Simulation summary

Compound & System & Method & Hydrogen height increase Δh at 2.18 fs [Å] & Hydrogen height increase Δh at 5.09 fs [Å] & Hydrogen height increase Δh at 9.58 fs [Å] & Hydrogen height increase Δh at 14.97 fs [Å] \\
\hline
silicon (111) terminated by hydrogen on each top silicon atom, then given 1.7 more hydrogen atoms per nm² & recoil ejection of H from the surface, T = 0 K, cell area A = 1.15 nm², E$_{recoil}$ = 3.591 eV, outward and ⊥ surface, outermost H bound to 1 surface Si, single trajectory & r2SCAN molecular dynamics & 0.53 & 1.05 & 1.57 & 2.01 \\